* V2AlC (P6_3/mmc, hexagonal), one N atom captured by the Al monovacancy, N next to 2 Al and 2 V: r2SCAN meta-GGA shortest N-Al interatomic distance 1.91 angstrom, shortest N-V interatomic distance 1.95 angstrom, d(N–V_Al) with the vacancy at the nearest ideal Al site 1.53 angstrom